Calculated properties

[DFT-r2SCAN] MgCdZn8O10 (Cmmm): volume = 10.1 Å³ per atom
[DFT-HSE06] NaLiSiH6 (P312), neutral Li-on-Si antisite, 72-atom cell: computed widest gap near the Fermi level = 1.834 eV, computed gap between filled and empty levels = 0.000 eV
[DFT-r2SCAN] Se2TeZn3 (P31m): volume = 24.6 Å³ per atom
[DFT-r2SCAN] Al3Hf3PdRh2 (P-62m), (10-10) face, film thickness 6.2 Å: mean distance to the nearest neighbour = 2.613 Å, distance between the film's outermost nuclei = 4.667 Å, shortest distance between two atoms = 2.535 Å
[MACE-MPA-0 (machine-learned potential)] NiPdSnTi (F-43m), Vac_Pd (q = 0), 32 atoms per supercell, pure elements as reference: defect formation energy = 0.82 eV
[DFT-HSE06] Cl6K3Y (R-3): energy of formation = -2.28 eV per atom
[DFT-r2SCAN] Al3Cu2GaLa2Pt8 (Pm): density of states within about 0.4 eV of the Fermi level = 0.393 states/eV per atom, energy of mixing from LaPt4CuAl2 and LaPt4CuGa2 in the R-3m structure = -0.794 meV/atom
[DFT-HSE06] Au6Rb2SiSn (R3m) (remark: doubtful: it includes the strain energy of another functional's geometry): energy of mixing from RbAu3Si and RbAu3Sn in the R3m structure = -3.132 meV/atom
[SG4] Au4CaIn2Mg (R-3m), (11-20) face, film thickness 11.9 Å: density of states within about 0.2 eV of the Fermi level = 0.348 states/eV per atom
[DFT-r2SCAN] AlB2CoMn (Amm2), (010) face, film thickness 7.2 Å: net moment = 0.70 μB per atom
[DFT-r2SCAN] B2 AlPt (Pm-3m), (110) face, film thickness 4.3 Å: surface energy = 1.24 J/m²
[DFT-PBEsol] CuF6LiSr (P312): largest spin moment on one atom = 1.129 μB